Within rev-vdW-DF2, Ir(acac)3/Ir(100) (acac: acetylacetonate) is found to have a minimum adsorbate–surface C–Ir distance of 2.10 angstrom, a minimum adsorbate–surface O–Ir distance of 2.19 angstrom, a longest carbon-carbon bond length in the adsorbate of 1.52 angstrom, a longest intra-adsorbate Ir-O bond length of 2.02 angstrom and a longest intra-adsorbate C-O bond length of 1.42 angstrom.